DFT results

| Compound | Space group | Method | Reflectance (450 nm) [%] | Reflectance (550 nm) [%] | Reflectance (633 nm) [%] | Reflectance (650 nm) [%] |
|---|---|---|---|---|---|---|
| Cu2AgAu2Ga2 | C2/m | DFT (r2SCAN) | 59 | 71 | 76 | 77 |